We ran SG4 on Te3 V1 (#63) (at 2 GPa) and found that its density of states within about 0.2 eV of the Fermi level is 0.509 states/eV per atom.

When C1 Lu2 (#166) is calculated with vdW-DF-cx+U, the density of states within about 0.2 eV of the Fermi level is 0.762 states/eV per atom and the mean Fermi velocity is 2.228 10⁵ m/s.

When Co3 Cu1 W2 (#166) (fixed Nb₂Co₃Cu cell) is calculated with LAK, the density of states within about 0.2 eV of the Fermi level is 0.629 states/eV per atom, the spin polarisation near the Fermi level is -43.44 % and the largest spin moment on one atom is 2.071 μB.

When Sc4ZrAg (P4/mmm) is calculated with DFT (r2SCAN), the density of states within about 0.2 eV of the Fermi level is 1.391 states/eV per atom.

When Y2PdCu3Ga4 (P-4m2) is calculated with AM05, the density of states within about 0.2 eV of the Fermi level is 0.493 states/eV per atom.

We ran BLYP+SOC on Cu2 Ru1 (#164) (fixed NiCu₂ cell) and found that its density of states within about 0.2 eV of the Fermi level is 0.734 states/eV per atom.

When Cu2RhBr6 (R-3) (on the lattice of Cu2RhCl6) is calculated with rVV10, the density of states within about 0.2 eV of the Fermi level is 0.806 states/eV per atom, the spin polarisation near the Fermi level is -62.61 %, the shear modulus (Hill average) is 14.10 GPa, the Young's modulus (Hill average) is 39.34 GPa, the elastic constant C11 is 97.15 GPa and the elastic constant C12 is 60.35 GPa.

When B4 Ga1 Mg1 (#191) is calculated with r2SCAN+D3(BJ), the density of states within about 0.2 eV of the Fermi level is 0.138 states/eV per atom.